Relaxed structures from a DFT study of a Ga dangling bond (backed by three As) near the interface of Al2O3 on In0.5Ga0.5As(110)

They can include metastable forms and reference structures, such as a clean host or a free molecule. Learned potentials proposed many of the starting structures, and made any amorphous part.

A reaction's end (Al60As54Ga30H4In24O90, charge +1, net moment 1 μB), relaxed in r2SCAN:
262
Lattice="11.849 0 0 0 12.4576 0 0.4713 -0.3127 30.4117" pbc="T T T"
As 1.639 4.229 0.161
As 1.597 8.184 0.228
As 7.37 8.258 0.17
As 1.55 12.185 0.333
As 7.843 4.137 0.43
Ga 3.464 1.192 0.632
Ga 9.1 1.895 0.625
H 2.686 3.246 0.709
Ga 8.908 6.459 0.662
Ga 8.941 10.048 0.707
As 7.736 12.283 0.819
Ga 2.74 10.181 0.926
Ga 2.76 6.218 0.975
H 8.567 12.3 2.086
In 0.214 4.084 2.432
In 6.155 4.024 2.487
In 0.213 8.19 2.529
In 6.114 8.203 2.479
As 10.507 1.972 2.624
As 4.525 6.102 2.624
As 10.419 6.15 2.575
In 0.208 12.305 2.574
As 4.454 2.028 2.73
As 4.435 10.209 2.667
As 10.423 10.223 2.653
In 5.913 12.346 2.796
As 7.662 4.031 4.636
As 1.707 4.051 4.613
As 7.631 8.165 4.623
Ga 9.03 1.96 4.676
Ga 3.126 6.089 4.708
Ga 9.027 6.113 4.66
As 1.75 8.156 4.651
Ga 9.008 10.222 4.697
As 1.74 12.323 4.694
As 7.655 12.322 4.74
Ga 3.062 1.974 4.783
Ga 3.087 10.239 4.756
In 0.109 4.023 6.711
In 6.067 4.006 6.744
As 10.36 6.092 6.735
In 0.114 8.159 6.712
In 6.052 8.161 6.732
As 10.374 10.24 6.738
As 10.37 1.939 6.75
As 4.44 1.952 6.821
As 4.464 6.078 6.757
As 4.465 10.244 6.785
In 0.114 12.322 6.754
In 6.045 12.336 6.825
Ga 9.009 1.934 8.848
As 1.677 4.011 8.811
As 7.647 4.003 8.83
Ga 3.052 6.079 8.799
Ga 9.004 6.084 8.825
As 1.701 8.161 8.784
As 7.649 8.16 8.802
Ga 3.063 10.239 8.835
Ga 9.003 10.242 8.804
As 1.698 12.315 8.832
Ga 3.045 1.945 8.875
As 7.645 12.32 8.877
As 4.45 6.065 10.818
As 4.407 1.928 10.93
As 10.339 1.92 10.939
In 6.025 3.979 10.905
In 11.945 3.99 10.922
As 10.352 6.073 10.9
In 6.032 8.143 10.875
In 11.948 8.162 10.867
As 4.454 10.225 10.87
As 10.338 10.238 10.863
In 6.009 12.328 10.941
In 11.954 12.308 10.92
Ga 8.924 6.041 12.94
Ga 3.097 6.069 12.868
As 1.739 8.15 12.9
Ga 8.873 10.268 12.861
Ga 3.089 1.916 13.037
Ga 8.944 1.91 13.021
As 1.742 3.999 12.966
As 7.557 3.981 13.026
As 7.588 8.133 12.969
Ga 3.136 10.217 12.959
As 1.754 12.274 12.966
As 7.525 -0.126 13.057
In 11.801 8.149 14.812
As 10.251 10.21 14.837
In 11.87 12.238 14.918
As 10.456 1.932 15.002
As 10.332 6.01 14.954
As 4.352 6.075 14.977
In 12.014 4.003 15.052
In 5.997 8.11 15.073
As 4.486 10.236 15.05
As 4.438 1.914 15.157
In 5.982 4.006 15.166
In 6.164 -0.118 15.366
Ga 2.546 6.339 16.648
Ga 2.746 9.937 16.769
Ga 8.934 10.235 16.911
Ga 2.81 1.953 17.013
As 7.914 3.778 17.003
Ga 8.989 5.984 17.024
As 1.666 12.218 16.966
As 1.061 8.192 17.084
As 7.583 8.037 17.18
Ga 9.594 1.72 17.328
As 1.487 4.158 17.32
As 7.807 -0.073 17.433
O 3.553 6.682 18.234
H 3.479 9.506 18.206
H 7.179 3.865 18.329
O 10.365 10.014 18.269
O 10.774 2.845 18.448
O 9.966 5.564 18.831
O 3.413 1.48 18.895
O 10.49 0.514 18.984
O 4.979 4.136 19.093
Al 11.329 4.455 19.072
Al 11.019 11.375 19.174
Al 2.125 0.166 19.303
Al 3.817 5.392 19.376
Al 3.862 8.02 19.361
Al 7.07 8.498 19.612
O 5.265 9.117 19.571
Al 9.766 9.151 19.716
O 8.084 9.925 19.673
O 0.81 11.221 19.767
Al 11.168 1.856 19.941
O 8.794 7.712 19.854
Al 4.023 2.761 19.955
O 6.297 11.627 20.072
O 1.112 1.407 20.246
O 2.801 4.172 20.209
Al 9.004 6.077 20.228
O 3.249 11.299 20.206
Al 6.247 4.088 20.342
O 2.294 8.403 20.3
O 5.933 2.369 20.404
O 0.701 5.746 20.395
O 4.553 6.659 20.402
Al 4.91 10.656 20.369
O 7.351 5.452 20.494
Al 1.924 10.135 20.526
Al 6.329 0.745 20.743
O 10.949 3.644 20.724
O 11.294 8.589 20.669
O 10.097 10.808 20.744
Al 8.121 11.263 20.739
Al 0.804 7.443 20.858
O 8.062 0.599 21.084
O 6.75 8.004 21.391
Al 1.673 4.68 21.468
Al 5.912 6.417 21.536
O 3.554 2.199 21.64
O 10.672 1.233 21.66
Al 1.865 1.844 21.767
O 9.832 5.989 21.848
O 5.422 4.596 21.852
Al 11.201 10.011 21.956
O 5.259 0.463 22.066
O 1.212 10.014 22.143
O 5.005 10.233 22.128
Al 9.019 1.475 22.215
Al 10.219 4.262 22.216
O 7.777 10.554 22.382
O 1.155 3.26 22.5
Al 6.495 9.301 22.543
O 8.751 3.209 22.597
O 2.631 5.501 22.702
O 0.581 7.138 22.69
O 1.428 0.558 22.934
Al 11.48 0.475 23.031
Al 4.826 2.03 22.957
Al 10.637 7.218 22.965
O 5.185 6.676 23.117
O 10.431 8.945 23.168
Al 4.778 11.664 23.239
Al 4.338 5.096 23.3
O 11.054 11.299 23.292
O 8.944 0.501 23.697
O 11.145 4.449 23.693
Al 1.971 9.717 23.703
O 2.9 8.24 23.83
O 6.46 2.036 23.866
Al 1.969 6.683 23.888
Al 7.968 11.446 23.934
O 4.281 3.476 24.004
O 4.099 0.802 24.137
Al 7.6 3.378 24.096
O 3.209 10.957 24.117
O 6.168 8.787 24.176
O 6.269 11.754 24.203
O 11.191 1.622 24.336
Al 0.476 3.057 24.263
Al 4.546 7.712 24.375
Al 2.359 0.619 24.455
O 10.134 6.773 24.595
Al 10.724 10.094 24.586
O 6.882 4.8 24.675
O 3.638 6.081 24.895
O 0.706 9.736 24.906
O 2.064 2.291 24.95
O 8.873 10.34 24.953
Al 6.041 0.766 25.241
Al 9.524 1.348 25.202
Al 11.243 5.401 25.228
O 8.835 2.99 25.328
O 0.926 6.451 25.378
Al 3.707 2.843 25.537
O 12.089 3.899 25.826
Al 6.565 8.569 25.893
Al 3.321 11.065 25.947
O 2.065 -0.142 26.012
O 7.735 0.55 25.951
O 7.531 7.066 26.065
Al 9.282 7.087 26.129
O 4.83 8.235 26.103
O 5.017 1.853 26.317
Al 6.845 5.377 26.304
O 4.914 11.489 26.322
O 10.781 10.36 26.373
Al 3.81 5.671 26.621
O 3.016 4.047 26.706
O 10.219 5.71 26.738
O 10.119 1.484 26.85
O 2.522 9.76 26.821
Al 0.661 9.99 26.757
Al 8.987 10.153 26.776
O 7.144 9.875 26.927
Al 9.005 3.107 27.129
O 5.386 5.534 27.145
Al 1.201 6.862 27.126
Al 1.338 3.723 27.188
O 9.456 8.418 27.272
O 2.918 7.012 27.435
O 7.761 4.373 27.475
Al 3.755 8.62 27.489
O 12.169 8.318 27.59
Al 1.759 0.396 27.745
Al 7.915 0.393 27.712
Al 5.752 10.78 27.698
O 0.955 2.052 27.813
O 0.766 5.305 27.939
O 0.506 11.538 27.934
O 9.083 11.527 27.968
Al 4.955 1.286 28.075
Al 11.093 1.913 28.226
O 6.277 -0.06 28.286
O 3.365 0.655 28.26
O 8.071 2.041 28.256
O 10.414 3.562 28.309
Al 10.87 5.26 28.32
O 4.752 9.603 28.491
Al 10.667 8.291 28.603
Al 6.99 3.373 28.829
Al 10.734 11.527 28.764
O 5.441 2.691 28.947
O 10.528 6.641 29.344
O 10.717 0.759 29.491
O 10.592 9.853 29.475

A reaction's end (Al60As54Ga30H4In24O90, charge +1, net moment 1 μB), relaxed in r2SCAN:
262
Lattice="11.849 0 0 0 12.4576 0 0.4713 -0.3127 30.4117" pbc="T T T"
As 1.594 4.039 0.179
As 7.356 8.261 0.153
As 1.535 0.099 0.29
As 7.832 4.137 0.436
As 1.818 8.165 0.422
Ga 3.189 10.676 0.381
Ga 9.087 1.891 0.629
Ga 8.883 6.454 0.656
Ga 8.926 10.046 0.693
As 7.721 12.283 0.799
Ga 2.759 2.065 0.94
Ga 2.755 5.972 0.984
H 2.785 8.616 1.517
H 8.533 12.291 2.079
In 6.061 8.287 2.449
In 0.153 4.066 2.45
In 6.162 4.084 2.513
In 0.197 12.317 2.526
As 4.52 6.13 2.63
As 10.375 6.141 2.579
In 0.172 8.161 2.558
As 10.425 10.23 2.624
As 4.371 10.286 2.607
As 10.459 1.959 2.65
As 4.467 2.076 2.656
In 5.881 12.361 2.757
As 1.684 4.077 4.61
As 1.744 8.185 4.648
As 7.605 8.198 4.589
Ga 3.058 2.01 4.726
Ga 9.003 1.979 4.695
As 7.647 4.051 4.661
Ga 3.108 6.112 4.707
Ga 8.993 6.137 4.668
Ga 3.083 10.281 4.724
Ga 8.989 10.261 4.672
As 1.726 12.357 4.654
As 7.621 12.36 4.715
In 11.94 4.044 6.712
As 10.347 6.119 6.73
In 0.105 8.186 6.707
In 6.042 8.191 6.715
As 10.359 10.266 6.715
In 0.109 12.344 6.726
As 4.424 1.968 6.779
As 10.36 1.957 6.755
In 6.042 4.029 6.753
As 4.451 6.107 6.753
As 4.444 10.264 6.776
In 6.029 12.349 6.811
Ga 8.999 1.949 8.848
Ga 3.03 1.958 8.843
As 1.668 4.03 8.804
As 7.635 4.019 8.83
Ga 3.041 6.1 8.796
Ga 8.992 6.102 8.821
As 1.687 8.18 8.784
As 7.638 8.178 8.789
Ga 3.056 10.254 8.832
Ga 8.992 10.262 8.79
As 1.686 12.328 8.813
As 7.631 12.337 8.865
As 4.442 6.079 10.814
As 4.397 1.938 10.905
As 10.332 1.932 10.937
In 6.015 3.99 10.904
In 11.939 4.002 10.917
As 10.343 6.083 10.895
In 6.026 8.156 10.867
In 11.936 8.175 10.867
As 4.446 10.237 10.868
As 10.328 10.251 10.851
In 6.001 12.34 10.934
In 11.947 12.32 10.908
Ga 8.918 6.046 12.937
Ga 3.091 6.079 12.865
As 1.732 8.159 12.898
Ga 8.868 10.277 12.856
Ga 3.084 1.923 13.021
Ga 8.94 1.917 13.02
As 1.738 4.007 12.961
As 7.549 3.987 13.024
As 7.584 8.14 12.963
Ga 3.132 10.225 12.959
As 1.748 12.281 12.956
As 7.52 -0.117 13.052
In 11.798 8.155 14.814
As 10.248 10.218 14.833
In 11.868 12.246 14.913
As 10.451 1.938 15.003
As 10.33 6.015 14.95
As 4.349 6.08 14.973
As 4.433 1.917 15.148
In 12.013 4.008 15.05
In 5.996 8.115 15.07
As 4.484 10.241 15.05
In 5.977 4.01 15.166
In 6.164 -0.112 15.364
Ga 2.547 6.339 16.649
Ga 2.747 9.937 16.771
Ga 8.937 10.237 16.913
Ga 2.808 1.949 17.012
As 7.912 3.781 17.005
Ga 8.992 5.985 17.023
As 1.66 12.217 16.969
As 1.062 8.191 17.086
As 7.586 8.038 17.177
Ga 9.594 1.722 17.33
As 1.488 4.157 17.319
As 7.807 -0.07 17.435
O 3.556 6.678 18.234
H 3.485 9.504 18.204
H 7.179 3.875 18.33
O 10.369 10.012 18.27
O 10.777 2.837 18.452
O 9.969 5.558 18.833
O 3.415 1.475 18.896
O 10.491 0.507 18.996
O 4.985 4.129 19.094
Al 11.332 4.448 19.073
Al 11.025 11.37 19.178
Al 2.129 0.16 19.306
Al 3.822 5.385 19.374
Al 3.868 8.014 19.364
Al 7.075 8.494 19.612
O 5.269 9.112 19.576
Al 9.772 9.146 19.717
O 8.089 9.92 19.672
O 0.816 11.213 19.772
Al 11.173 1.849 19.947
O 8.799 7.706 19.855
Al 4.027 2.753 19.958
O 6.303 11.62 20.081
O 2.806 4.165 20.208
Al 9.009 6.071 20.231
O 3.254 11.294 20.21
O 1.117 1.398 20.256
Al 6.253 4.077 20.343
O 2.3 8.396 20.302
O 5.936 2.358 20.404
O 0.706 5.738 20.396
O 4.558 6.651 20.402
Al 4.914 10.65 20.375
O 7.356 5.443 20.497
Al 1.931 10.128 20.531
O 10.953 3.637 20.727
O 11.302 8.583 20.67
O 10.104 10.798 20.749
Al 8.128 11.257 20.74
Al 6.332 0.737 20.755
Al 0.811 7.434 20.858
O 8.066 0.592 21.094
O 6.754 7.997 21.39
Al 1.678 4.67 21.469
Al 5.919 6.407 21.534
O 3.559 2.195 21.646
O 10.68 1.228 21.669
Al 1.872 1.834 21.778
O 5.427 4.585 21.852
O 9.838 5.98 21.852
Al 11.212 10.002 21.958
O 5.254 0.456 22.073
O 5.008 10.225 22.134
Al 9.026 1.469 22.222
Al 10.225 4.253 22.221
O 1.225 10.005 22.151
O 7.789 10.542 22.381
O 1.161 3.252 22.504
Al 6.502 9.295 22.541
O 8.757 3.202 22.607
O 2.638 5.492 22.702
O 0.588 7.126 22.69
O 1.435 0.552 22.95
Al 11.487 0.468 23.04
Al 4.829 2.022 22.966
Al 10.646 7.206 22.969
O 5.193 6.661 23.117
O 10.447 8.933 23.173
Al 4.783 11.656 23.249
Al 4.344 5.084 23.299
O 11.069 11.289 23.296
O 8.957 0.494 23.702
O 11.152 4.438 23.698
Al 1.986 9.714 23.712
O 2.91 8.233 23.83
O 6.467 2.025 23.87
Al 1.976 6.676 23.885
Al 7.983 11.437 23.93
O 4.289 3.468 24.011
Al 7.605 3.366 24.107
O 3.216 10.958 24.137
O 4.105 0.799 24.157
O 6.18 8.773 24.172
O 6.285 11.747 24.194
O 11.199 1.614 24.346
Al 0.485 3.048 24.268
Al 4.554 7.699 24.37
Al 2.359 0.611 24.48
O 10.138 6.756 24.599
Al 10.743 10.082 24.59
O 6.881 4.785 24.688
O 3.641 6.072 24.898
O 0.723 9.721 24.917
O 8.893 10.335 24.948
O 2.073 2.289 24.957
Al 6.047 0.749 25.246
Al 9.533 1.341 25.21
Al 11.248 5.387 25.234
O 8.841 2.983 25.341
O 0.929 6.445 25.376
Al 3.719 2.831 25.544
O 12.097 3.89 25.833
Al 6.58 8.546 25.884
O 2.067 -0.14 26.046
O 7.746 0.539 25.954
Al 3.334 11.085 25.974
O 7.537 7.044 26.073
Al 9.288 7.066 26.132
O 4.846 8.212 26.097
O 5.041 1.856 26.33
Al 6.842 5.358 26.318
O 4.944 11.498 26.301
O 10.798 10.34 26.377
Al 3.812 5.661 26.624
O 3.025 4.035 26.716
O 10.231 5.699 26.75
O 2.544 9.758 26.831
Al 0.678 9.983 26.769
Al 9.005 10.141 26.767
O 10.119 1.47 26.863
O 7.165 9.858 26.906
Al 9.005 3.099 27.144
Al 1.206 6.85 27.117
Al 1.347 3.706 27.194
O 5.384 5.52 27.16
O 9.468 8.402 27.265
O 2.922 7.007 27.442
O 7.748 4.351 27.492
Al 3.771 8.605 27.471
O 12.197 8.308 27.626
Al 7.944 0.383 27.712
Al 5.792 10.777 27.663
Al 1.78 0.369 27.831
O 0.971 2.034 27.82
O 0.782 5.299 27.941
O 0.521 11.494 27.96
O 9.097 11.507 27.964
Al 4.982 1.254 28.072
Al 11.107 1.903 28.234
O 6.308 -0.082 28.287
O 3.425 0.571 28.252
O 8.072 2.028 28.267
O 10.422 3.552 28.314
Al 10.89 5.249 28.335
O 4.788 9.598 28.452
Al 10.665 8.282 28.6
Al 6.977 3.344 28.85
Al 10.741 11.512 28.77
O 5.445 2.618 29.018
O 10.55 6.639 29.354
O 10.705 0.746 29.49
O 10.596 9.838 29.479

A reaction's end (Al60As54Ga30H4In24O90, charge +1, net moment 1 μB), relaxed in r2SCAN:
262
Lattice="11.849 0 0 0 12.4576 0 0.4713 -0.3127 30.4117" pbc="T T T"
As 1.614 4.105 0.105
As 1.53 8.332 0.135
As 7.373 8.258 0.152
As 1.627 12.442 0.317
As 7.911 4.139 0.378
Ga 2.939 6.257 0.387
Ga 9.147 1.862 0.61
Ga 8.948 6.495 0.653
Ga 8.946 10.052 0.698
Ga 2.763 2.097 0.811
Ga 2.733 10.322 0.811
As 7.734 12.286 0.797
H 8.524 12.301 2.089
In 0.233 4.103 2.356
H 4.812 4.988 2.425
In 0.275 8.232 2.45
In 6.461 3.743 2.504
In 6.138 8.209 2.46
In 0.179 12.338 2.512
As 10.491 2.007 2.645
As 4.443 2.074 2.612
As 10.464 6.189 2.553
As 4.199 6.389 2.563
As 4.395 10.198 2.614
As 10.429 10.237 2.638
In 5.838 12.337 2.697
As 1.683 4.085 4.583
Ga 9.075 6.181 4.635
As 1.703 8.226 4.648
As 7.635 8.203 4.612
As 1.735 12.374 4.636
Ga 3.066 2.031 4.727
Ga 9.028 1.952 4.687
As 7.714 4.081 4.719
Ga 3.074 10.286 4.726
Ga 8.988 10.29 4.66
As 7.584 12.367 4.68
Ga 3.045 6.152 4.755
In 0.103 4.045 6.691
As 10.364 6.125 6.731
In 6.043 8.194 6.72
In 11.93 8.22 6.708
As 10.342 10.298 6.716
In 0.129 12.349 6.721
As 4.428 1.973 6.778
As 10.369 1.956 6.754
In 6.024 4.042 6.768
As 4.442 6.12 6.764
As 4.451 10.274 6.762
In 6.036 12.358 6.803
Ga 3.031 1.97 8.846
Ga 9 1.956 8.846
As 1.667 4.037 8.796
As 7.638 4.03 8.827
Ga 3.04 6.109 8.807
Ga 8.995 6.113 8.817
As 1.684 8.191 8.773
As 7.641 8.191 8.79
Ga 3.059 10.26 8.823
Ga 8.99 10.28 8.795
As 1.693 12.336 8.814
As 7.625 12.351 8.864
As 4.441 6.088 10.823
In 5.998 -0.108 10.935
As 4.397 1.949 10.906
As 10.333 1.94 10.934
In 6.016 4 10.905
In 11.94 4.01 10.913
As 10.346 6.093 10.891
In 6.029 8.163 10.87
In 11.94 8.185 10.863
As 4.448 10.243 10.86
As 10.33 10.261 10.852
In 11.949 12.329 10.907
Ga 3.092 6.085 12.874
Ga 8.921 6.054 12.937
As 1.732 8.165 12.896
Ga 8.87 10.284 12.858
As 7.52 -0.111 13.05
Ga 3.083 1.931 13.023
Ga 8.942 1.922 13.021
As 1.736 4.014 12.96
As 7.553 3.994 13.022
As 7.586 8.147 12.964
Ga 3.132 10.231 12.953
As 1.748 12.288 12.955
In 11.798 8.16 14.813
As 10.248 10.222 14.835
In 11.87 12.249 14.916
As 10.452 1.94 15.004
As 10.33 6.019 14.951
As 4.352 6.084 14.979
As 4.485 10.245 15.043
As 4.434 1.922 15.147
In 12.012 4.011 15.052
In 5.998 8.12 15.072
In 5.981 4.014 15.165
In 6.164 -0.107 15.363
Ga 2.548 6.339 16.653
Ga 2.75 9.941 16.769
Ga 8.933 10.238 16.915
Ga 2.811 1.954 17.013
As 7.914 3.781 17.003
Ga 8.991 5.986 17.026
As 1.666 12.221 16.966
As 1.065 8.195 17.082
As 7.585 8.039 17.181
Ga 9.598 1.72 17.337
As 1.487 4.158 17.319
As 7.806 -0.069 17.435
O 3.553 6.675 18.241
H 3.49 9.507 18.199
H 7.17 3.879 18.321
O 10.365 10.013 18.27
O 10.78 2.842 18.455
O 9.969 5.559 18.837
O 3.415 1.477 18.896
O 10.491 0.511 18.993
O 4.984 4.129 19.101
Al 11.334 4.453 19.082
Al 11.02 11.371 19.181
Al 2.128 0.162 19.306
Al 3.82 5.384 19.383
Al 3.866 8.011 19.369
Al 7.073 8.492 19.619
O 5.267 9.109 19.576
Al 9.769 9.144 19.717
O 8.086 9.919 19.675
O 0.814 11.216 19.765
O 8.796 7.704 19.859
Al 11.173 1.851 19.95
Al 4.027 2.752 19.961
O 6.301 11.62 20.079
O 2.802 4.163 20.211
Al 9.008 6.07 20.236
O 3.252 11.293 20.209
O 1.118 1.399 20.256
O 2.296 8.396 20.299
O 5.938 2.359 20.408
Al 6.25 4.079 20.352
O 0.702 5.735 20.393
O 4.556 6.65 20.409
Al 4.913 10.649 20.374
O 7.355 5.442 20.501
Al 1.926 10.129 20.528
O 10.953 3.636 20.732
O 11.3 8.584 20.665
O 10.1 10.799 20.748
Al 8.125 11.253 20.748
Al 6.332 0.736 20.754
Al 0.806 7.433 20.858
O 8.066 0.588 21.093
O 6.752 7.996 21.396
Al 1.675 4.668 21.473
Al 5.915 6.408 21.544
O 3.559 2.194 21.649
O 10.68 1.224 21.669
Al 1.871 1.834 21.779
O 5.424 4.587 21.859
O 9.838 5.977 21.856
Al 11.206 10 21.959
O 5.257 0.455 22.073
O 1.218 10.006 22.146
O 5.007 10.223 22.132
Al 9.027 1.461 22.224
Al 10.225 4.25 22.227
O 7.783 10.541 22.388
O 1.159 3.25 22.508
O 8.758 3.195 22.606
Al 6.497 9.292 22.551
O 2.636 5.491 22.702
O 0.586 7.126 22.687
O 1.437 0.546 22.945
Al 11.489 0.464 23.04
Al 4.831 2.022 22.969
Al 10.644 7.204 22.976
O 5.189 6.665 23.125
O 10.439 8.932 23.171
Al 4.782 11.653 23.244
Al 4.341 5.085 23.308
O 11.058 11.288 23.293
O 8.952 0.488 23.705
O 11.148 4.431 23.706
Al 1.979 9.71 23.707
O 2.905 8.231 23.834
O 6.466 2.022 23.873
Al 1.973 6.673 23.888
Al 7.974 11.434 23.942
O 4.291 3.467 24.016
Al 7.608 3.361 24.104
O 3.216 10.951 24.125
O 4.11 0.793 24.156
O 6.171 8.775 24.183
O 6.275 11.739 24.201
O 11.199 1.607 24.348
Al 0.486 3.043 24.279
Al 4.548 7.699 24.386
Al 2.366 0.605 24.471
O 10.141 6.76 24.605
Al 10.73 10.084 24.589
O 6.901 4.79 24.676
O 3.64 6.069 24.9
O 0.711 9.729 24.906
O 2.076 2.281 24.951
O 8.878 10.321 24.955
Al 6.038 0.745 25.249
Al 9.533 1.333 25.211
Al 11.248 5.383 25.241
O 8.838 2.972 25.34
O 0.928 6.438 25.37
Al 3.715 2.832 25.55
O 12.102 3.885 25.843
Al 6.572 8.551 25.899
O 2.078 -0.152 26.032
O 7.736 0.526 25.954
Al 3.335 11.06 25.959
O 7.537 7.05 26.076
Al 9.289 7.073 26.139
O 4.837 8.222 26.116
O 5.037 1.852 26.335
Al 6.851 5.36 26.307
O 4.931 11.492 26.323
O 10.788 10.36 26.375
Al 3.81 5.656 26.628
O 3.022 4.031 26.719
O 10.218 5.692 26.748
O 2.534 9.749 26.819
Al 0.672 9.983 26.755
Al 8.995 10.137 26.779
O 10.112 1.46 26.864
O 7.151 9.858 26.931
Al 9 3.09 27.141
O 5.388 5.503 27.139
Al 1.205 6.856 27.113
Al 1.348 3.709 27.221
O 9.466 8.406 27.279
O 2.919 7.003 27.428
O 7.745 4.346 27.489
Al 3.756 8.607 27.502
O 12.167 8.309 27.563
Al 7.926 0.374 27.713
Al 5.763 10.766 27.698
Al 1.778 0.368 27.787
O 0.964 2.018 27.796
O 0.772 5.31 27.933
O 0.524 11.503 27.95
O 9.089 11.509 27.972
Al 4.973 1.25 28.077
Al 11.109 1.901 28.223
O 6.292 -0.085 28.299
O 3.397 0.618 28.272
O 8.06 2.022 28.26
O 10.417 3.546 28.306
Al 10.885 5.244 28.327
O 4.751 9.605 28.497
Al 10.69 8.284 28.603
Al 6.967 3.341 28.838
Al 10.744 11.509 28.754
O 5.444 2.605 29.037
O 10.535 6.632 29.346
O 10.724 0.742 29.487
O 10.593 9.844 29.475
